## CrFe₂Pd₈ in No. 12, (100) facet, slab thickness = 13.2 Å
PBEsol results
remark: not the ground state
density of states within about 0.2 eV of the Fermi level: 1.107 states/eV per atom
spin polarisation near the Fermi level: 5.56 %
largest spin moment on one atom: 3.360 μB

## Ba₄Mg₃ in No. 139, (101) facet, slab thickness = 12.5 Å
PBEsol results
density of states within about 0.2 eV of the Fermi level: 1.126 states/eV per atom

## Ru4Ni3, (100) film, about 8 Å thick ({221} on the underlying cubic axes), with Rh for the outermost Ru
r²SCAN results
density of states within about 0.2 eV of the Fermi level: 1.406 states/eV per atom

## MgAg8In2 in C2/m, (100) surface, 21.5 Å film
PBEsol results
density of states within about 0.2 eV of the Fermi level: 0.298 states/eV per atom

## Mo₂Al in No. 164, (101̄1) facet, slab thickness = 6.6 Å
r²SCAN+SOC results
density of states within about 0.2 eV of the Fermi level: 0.554 states/eV per atom

## Hf2VS6 in R-3, sheet, 1 layer
rVV10 results
density of states within about 0.2 eV of the Fermi level: 0.516 states/eV per atom
spin polarisation near the Fermi level: 99.27 %
largest spin moment on one atom: 1.047 μB

## HfZr₂ in No. 191, (101̄0) facet, slab thickness = 17.1 Å
r²SCAN+D3(BJ)-ATM results
density of states within about 0.2 eV of the Fermi level: 0.884 states/eV per atom

## CrAl₂ in No. 141, (001) facet, slab thickness = 17.3 Å
PBEsol results
density of states within about 0.2 eV of the Fermi level: 0.645 states/eV per atom
spin polarisation near the Fermi level: 27.73 %
largest spin moment on one atom: 2.823 μB

## CaPdMnGe₂ in No. 119, (100) facet, slab thickness = 4.1 Å
MS0 results
density of states within about 0.2 eV of the Fermi level: 0.495 states/eV per atom
largest spin moment on one atom: 4.150 μB

## Sc₆Zr₂Ag, slab cut parallel to the (101̄0) plane, ~15 Å thick, indexed on the ordered crystal's axes, outermost Sc replaced by Y
HSEsol results
density of states within about 0.2 eV of the Fermi level: 1.033 states/eV per atom

## RuRhAl₂ in No. 225, (110) facet, slab thickness = 4.2 Å
LDA results
remark: doubtful
density of states within about 0.2 eV of the Fermi level: 1.092 states/eV per atom

## FePdP in No. 129
MGGAC results
density of states within about 0.2 eV of the Fermi level: 0.795 states/eV per atom

## V₅Ge in No. 65, (010) facet, slab thickness = 6.1 Å
PBEsol results
density of states within about 0.2 eV of the Fermi level: 1.724 states/eV per atom

## IrPtSi in No. 216, (110) facet, slab thickness = 9.9 Å
HSE06 results
density of states within about 0.2 eV of the Fermi level: 0.306 states/eV per atom

## Rh₂In₃ in No. 164, (0001) facet, slab thickness = 10.9 Å
HSEsol results
density of states within about 0.2 eV of the Fermi level: 0.452 states/eV per atom

## Sc₂Ni₃Si in No. 194, (101̄0) facet, slab thickness = 8.6 Å
r²SCAN+rVV10 results
density of states within about 0.2 eV of the Fermi level: 0.738 states/eV per atom